With PBEsol, we obtain for Ba$_4$HfO$_6$ (barium hafnium oxide) (No. 167) a volume of 17.8 Å³/atom. With r2SCANh, we obtain for Ca$_5$V$_3$O$_{13}$ (calcium vanadium oxide) (No. 176) a computed smallest valence-to-conduction band separation at the same k-point of 3.15 eV, a crystal density of 3.22 g/cm^3 and an energy relative to competing phases of 2 meV per atom. Calculations on the (100) surface of YThSi2 (Pmma) with r²SCAN yield a surface energy per unit area of 1.10 J m-2. With r²SCAN, we obtain for Fe$_7$B$_2$ (iron boride) (No. 65) a site magnetic moment (max.) of 2.82 μ_B, a magnetization of 2.21 T, a spin polarization ratio at the Fermi energy (absolute value) of 18 % and an energy of the lowest non-ferromagnetic order relative to the ferromagnetic state of 21.3 meV per magnetic atom. Calculations on intermetallic NiCu$_4$Zn (No. 65) with r²SCAN yield a B$_0$ of 165 GPa. With r²SCAN, we obtain for Ti$_2$CoSi$_2$ (titanium cobalt silicide) (No. 12) a formation energy of -0.75 eV atom⁻¹. With r²SCAN, we obtain for Sn$_5$Zn$_{12}$Si$_7$N$_{24}$(111) surface (No. 5) (remark: may be polar) a surface energy per unit area of 2.24 J m-2. With r2SCAN+rVV10, we obtain for Tl$_3$BaV$_5$O$_{15}$ (thallium barium vanadium oxide) (No. 2) a formation energy of -2.38 eV atom⁻¹. Calculations on the (100) surface of PbSc2O4 (Pnma) with r²SCAN yield a surface energy per unit area of 0.59 J m-2. With r²SCAN, we obtain for intermetallic YPdIn$_2$(041) surface (No. 63) a surface energy per unit area of 1.10 J m-2. With r²SCAN, we obtain for intermetallic Y$_2$RuIr(001) surface (No. 51) a surface energy per unit area of 1.08 J m-2. With r²SCAN, we obtain for the (010) surface of Pd9Au2Hg2InSb2 (Cmmm) a surface energy per unit area of 0.60 J m-2. Calculations on Al$_2$K$_3$SbTe$_3$(100) surface (No. 5) with HSE06, as a correction to r2SCAN+rVV10 (remark: about 1.3 eV more on a face of like energy) yield an IP_HSE06 of 2.71 eV and an EA (HSE06, most stable surface) of 0.44 eV. Calculations on the (20-1) surface of Rb2HgI2Cl2 (P21/m) with r2SCAN+rVV10 yield a surface energy per unit area of 0.19 J m-2. Calculations on AlZn$_4$AsS$_4$ (No. 82) with HSE06 yield a computed smallest valence-to-conduction band separation at the same k-point of 2.87 eV. With r2SCAN+rVV10, we obtain for the (103) surface of Ag2ZnSnS4 (I-4) a surface energy per unit area of 0.67 J m-2. Calculations on the (0001) surface of CdI2-type SiS2 (P-3m1) with r2SCAN+rVV10 yield a surface energy per unit area of 0.15 J m-2. With r²SCAN, we obtain for intermetallic TiAg$_2$Al$_5$ (No. 129) a B$_0$ of 112 GPa. Calculations on Cs$_{12}$O$_3$Te$_2$ (No. 166) with r2SCAN+rVV10 yield an energy cost of exfoliation per unit area (ΔE$_{exf}$) of 11.4 meV Å⁻². Calculations on Hf7SnO16 (P1) with r²SCAN yield a volume of 11.6 Å³/atom. With HSE06, we obtain for Ca4La3CoMn7O24 (R3) a computed smallest valence-to-conduction band separation at the same k-point of 2.32 eV, a crystal density of 5.59 g/cm^3 and an energy relative to competing phases of 85 meV per atom. With r2SCAN+rVV10, we obtain for the (010) surface of CsAgHfTe3 (P21/m) a surface energy per unit area of 0.44 J m-2. Calculations on the (011) surface of Ca4Cu3Ga (Pmc21) with r²SCAN yield a surface energy per unit area of 0.70 J m-2. Calculations on La2Pd3Ge5 (Ibam) with r²SCAN yield a formation energy of -0.82 eV atom⁻¹.